- trigonal SrIrAlO6 (#163): GAM mean atomic volume 13.6 Å³ per atom
- hexagonal Mo4GaPbC2 (#187): GGA-PBEsol mean atomic volume 14.1 Å³ per atom
- Nb3GeO6 (P6322): GGA-PBEsol mean atomic volume 13.0 Å³ per atom
- monoclinic C2H12Ga2N2 (#14), at 0.5 GPa: r²SCAN+D3(BJ) mean atomic volume 9.0 Å³ per atom
- CaAl2Te4 (I422): MS-B86bl mean atomic volume 32.7 Å³ per atom
- tetragonal Ru4Pd4Ni (#139): GGA-PBEsol mean atomic volume 13.6 Å³ per atom
- rhombohedral Ni2PdSn4 (#166): GGA-PBEsol mean atomic volume 18.8 Å³ per atom
- triclinic K2Sn4SeS7 (#1), +3% biaxial strain in the (010) plane: HSE06 mean atomic volume 32.5 Å³ per atom
- trigonal Ge3Si2C (#156): r²SCAN mean atomic volume 18.2 Å³ per atom
- monoclinic Rb2Na2Pb4SbAs3 (#8), +2% biaxial strain in the (001) plane: GGA-PBEsol mean atomic volume 33.2 Å³ per atom
- orthorhombic Ni2Cu (#71): LDA mean atomic volume 10.3 Å³ per atom
- hexagonal Hf2VB6 (#191): r²SCAN mean atomic volume 9.2 Å³ per atom